Simulation summary

formula	symmetry	case	theory	remark	result
Ca3Pd7Ag2	C2/m, No. 12	neutral Ag self-interstitial (Ag_i), 36-atom cell	DFT-r2SCAN	-	largest shift of a host atom 2.789 Å
MgCdTe2(11-20) surface	R3m, No. 160	9.2 Å film	DFT-PBEsol	-	ionization potential 5.56 eV
YRh2PtB	P2/m, No. 10	-	HSEsol	-	density of states within about 0.4 eV of the Fermi level 0.053 states/eV per atom
Cu2TeBr6	R-3, No. 148	-	r2SCAN+D3(BJ)	doubtful	hole mass (harmonic mean over directions) 2.070 m_e